Computed values

r²SCAN+rVV10 predicts that a surface O atom (bonded to 3 Si; 3.7 Å below the adsorbate-free surface's top heavy atom) beside intact adsorbed TaCl5 on dehydrated amorphous SiO2 with strained, exposed Si sites and 1.4 free OH/nm² (coverage 0.69 per nm²) (remark: one small patch, and a learned potential made the glass; the surface is metastable, as it has a lower form; at best metastable, as a reacted form is lower; a bond of the surface opens) has a shortest O–Si bond length of 1.76 Å and a maximum O–Si bond length of 1.87 Å.